Calculated properties

Within rSCAN, NiAs-type NiS (remark: doubtful) is found to have a mean magnitude of the group velocity on the Fermi surface of 3.642 10⁵ m/s.
Within PBEsol+D3, LaBi in P4/mmm (same cell size and shape as LaSb) (remark: doubtful) is found to have a mean magnitude of the group velocity on the Fermi surface of 4.243 10⁵ m/s.
L12 Pt3Ag in Pm-3m (+1% uniaxial strain along [110]) was studied in DFT (LDA), where its mean magnitude of the group velocity on the Fermi surface equals 4.152 10⁵ m/s.
Within AM05, YbPt in Pm-3m (under biaxial strain of +2.4% in the (111) plane) is found to have a mean magnitude of the group velocity on the Fermi surface of 0.365 10⁵ m/s.
Fe3Ir in P4/mmm (+3.6% biaxial strain in the (001) plane, other dimensions held) was studied in DFT-PBEsol (remark: doubtful), where its mean magnitude of the group velocity on the Fermi surface equals 3.347 10⁵ m/s.
Within DFT-r2SCAN, MgGa3 in Pm-3m (remark: doubtful) is found to have a mean magnitude of the group velocity on the Fermi surface of 12.72 10⁵ m/s.
Within DFT-r2SCAN, NbPdAg in I4mm is found to have a mean magnitude of the group velocity on the Fermi surface of 1.960 10⁵ m/s.
BaGe2 in P6/mmm was studied in SOGGA11 (remark: doubtful), where its mean magnitude of the group velocity on the Fermi surface equals 5.028 10⁵ m/s.